First-principles data

Within HSE06, BaSr2Cd (I4/mmm) (on the lattice of BaSr2Zn) is found to have a DOS within ~0.2 eV of E_F of 0.784 states/eV per atom.

phi-AgIn₂ (biaxially strained by -3% in the (001) plane) was studied in HSE06, where its DOS within ~0.2 eV of E_F equals 0.347 states/eV per atom and its average in-plane stress (σ_xx + σ_yy)/2 (tensile > 0) equals -2.412 GPa.

Within r2SCAN+SOC, LaTiPd₂ (P4/mmm) is found to have a DOS within ~0.2 eV of E_F of 0.777 states/eV per atom and a mean Fermi speed of 4.180 10⁵ m/s.

BaRh₂Cd (R-3m) was studied in rMS-RPBEl, where its DOS within ~0.2 eV of E_F equals 0.655 states/eV per atom.

Within rVV10, As2STeSe (P2/m) (on the lattice of Sb2STeSe) is found to have a DOS within ~0.2 eV of E_F of 0.202 states/eV per atom.

Within HSE12s, BaCa (Pmmn) is found to have a DOS within ~0.2 eV of E_F of 1.012 states/eV per atom and a mean Fermi speed of 2.445 10⁵ m/s.

Within r²SCAN, GeHgSeTe (P-6m2) is found to have a DOS within ~0.2 eV of E_F of 0.078 states/eV per atom.

HfTiGe₄ (Amm2) was studied in LDA, where its DOS within ~0.2 eV of E_F equals 0.315 states/eV per atom.

Within r²SCAN, Co₄PtAl₅ (P4/mmm) (shear strain of +3.38% between the [110] and [001] directions) is found to have a DOS within ~0.2 eV of E_F of 0.287 states/eV per atom, an energy difference ΔE with respect to the unstrained lattice of 5.487 meV per atom and a shearing stress of 4.446 GPa.

ScAuAg (I4mm) (+1% uniaxial strain along [110]) was studied in OFR2, where its DOS within ~0.2 eV of E_F equals 0.365 states/eV per atom, its mean Fermi speed equals 5.518 10⁵ m/s, its energy difference ΔE with respect to the unstrained lattice equals 0.969 meV per atom and its tension-positive uniaxial stress equals 1.839 GPa.

Within r²SCAN, Cu₂HgPbSSe₃ (Cm) (fixed Cu₂HgGeSSe₃ cell) is found to have a DOS within ~0.2 eV of E_F of 0.146 states/eV per atom.

Within r²SCAN, AlB2-type YSi₂ (shear strain of +2.4% between the [0001] and [1-100] directions) is found to have a DOS within ~0.2 eV of E_F of 0.553 states/eV per atom, a mean Fermi speed of 7.392 10⁵ m/s, an energy difference ΔE with respect to the unstrained lattice of 1.720 meV per atom and a shearing stress of 1.193 GPa.

Within HSEsol, LuAu₄Sn (P6/mmm) (remark: doubtful: the k-mesh, or the interpolation on it, may be too coarse) is found to have a DOS within ~0.2 eV of E_F of 0.320 states/eV per atom.

CoPt₂Ni (P4/mmm) was studied in HISS, where its DOS within ~0.2 eV of E_F equals 0.399 states/eV per atom, its spin polarization around the Fermi energy equals -53.07 % and its largest single-site spin moment (m_max) equals 2.383 μ_B.

Nb₄CuSn (I422) was studied in HSE06, where its DOS within ~0.2 eV of E_F equals 0.599 states/eV per atom, its Hill-averaged shear modulus G_H equals 89.61 GPa, its E_Hill equals 230.2 GPa, its second-order elastic constant C11 equals 266.6 GPa, its second-order elastic constant C12 equals 148.1 GPa and its second-order elastic constant C13 equals 116.2 GPa.

RhCu₈ (I4/mmm) was studied in r²SCAN, where its DOS within ~0.2 eV of E_F equals 0.411 states/eV per atom.

Within vdW-DF3-opt2, NbB₂ (I4₁/amd) is found to have a DOS within ~0.2 eV of E_F of 0.338 states/eV per atom.

Within PBEsol+SOC, BaRhCoP₂ (I-4m2) (fixed BaRhCoAs₂ cell) is found to have a DOS within ~0.2 eV of E_F of 0.761 states/eV per atom, a largest single-site spin moment (m_max) of 0.544 μ_B and a maximum magnitude of the site-projected orbital moment of 0.010 μ_B.

Within OFR2, ZrVAl₂ (I4/mmm) is found to have a DOS within ~0.2 eV of E_F of 0.561 states/eV per atom and a mean Fermi speed of 4.066 10⁵ m/s.

Mg₄CuTl (I422) was studied in HLE17, where its DOS within ~0.2 eV of E_F equals 0.370 states/eV per atom.

In2Te (R-3m) (at 6 GPa) was studied in HSE06, where its DOS within ~0.2 eV of E_F equals 0.328 states/eV per atom.

Within HSE06, Pt₂Cu (C2/c) is found to have a DOS within ~0.2 eV of E_F of 0.696 states/eV per atom.

Ti₂NbSn (Fm-3m) was studied in rMS-RPBEl, where its DOS within ~0.2 eV of E_F equals 0.750 states/eV per atom and its mean Fermi speed equals 3.325 10⁵ m/s.

base-centered orthorhombic (BCO) NiTi (biaxially strained by -1% in the (001) plane) was studied in r²SCAN, where its DOS within ~0.2 eV of E_F equals 0.490 states/eV per atom, its mean Fermi speed equals 2.602 10⁵ m/s, its energy difference ΔE with respect to the unstrained lattice equals 1.487 meV per atom and its average in-plane stress (σ_xx + σ_yy)/2 (tensile > 0) equals -1.986 GPa.

Ti₂ZrC₃ (Immm) was studied in HISS, where its DOS within ~0.2 eV of E_F equals 0.088 states/eV per atom.

Within r²SCAN, TaHfSi₂P₂ (P4mm) is found to have a DOS within ~0.2 eV of E_F of 0.201 states/eV per atom, a ħω_p (directional average) of 4.021 eV, an intraband plasma energy for polarisation parallel to the basal plane of 4.685 eV, a free-carrier plasma energy in the c direction of 2.145 eV, a direction-averaged resistivity scaling figure of merit (ρ_0λ) of 22.46 10⁻¹⁶ Ω m² and a basal-plane ρλ of 17.19 10⁻¹⁶ Ω m².

Within HSE06, Mg₃Au₂Cu (Cmmm) is found to have a DOS within ~0.2 eV of E_F of 0.257 states/eV per atom.

V₂Ru₃ (I4/mmm) was studied in PBEsol, where its DOS within ~0.2 eV of E_F equals 0.871 states/eV per atom, its Hill-averaged shear modulus G_H equals 102.9 GPa, its E_Hill equals 273.6 GPa, its second-order elastic constant C11 equals 398.2 GPa, its second-order elastic constant C12 equals 203.3 GPa and its second-order elastic constant C13 equals 204.9 GPa.

Within vdW-DF3-opt2, Ba₂GaAl (R3m) is found to have a DOS within ~0.2 eV of E_F of 0.705 states/eV per atom and a mean Fermi speed of 2.459 10⁵ m/s.

Within LDA, Co₃PtSi₄ (R3) is found to have a DOS within ~0.2 eV of E_F of 0.428 states/eV per atom.

SrCaCd₂ (Fm-3m) was studied in HSE06, where its DOS within ~0.2 eV of E_F equals 0.578 states/eV per atom, its mean Fermi speed equals 8.173 10⁵ m/s, its Hill-averaged shear modulus G_H equals 17.45 GPa, its E_Hill equals 43.18 GPa, its second-order elastic constant C11 equals 42.05 GPa and its second-order elastic constant C12 equals 20.03 GPa.

RuCuGaAl (F-43m) (fixed RuPdGaAl cell) was studied in HSE06, where its DOS within ~0.2 eV of E_F equals 0.348 states/eV per atom and its mean Fermi speed equals 8.217 10⁵ m/s.